formula  symmetry  system  theory  lowest phonon frequency ω_min across Γ (acoustic modes excluded) and the cell-doubling q-points from r2SCAN [cm⁻¹]
Ag3GeO4  P-1  element: Ag  r2SCAN meta-GGA  24
zinc indium gallium oxide Zn2InGaO5  P6_3/mmc  -  r2SCAN meta-GGA  21
Cu2CdGeTeSe3  Cm  -  r2SCAN meta-GGA  40